Simulation summary

r2SCAN+SOC run on trigonal CaScAu2Ga2 intermetallic (P-3m1) finished: calculated bandgap = 0.00 eV
DFT-HSE06 run on tetragonal Zr4Ag intermetallic (I4/mmm) finished: formation energy = -0.02 eV per atom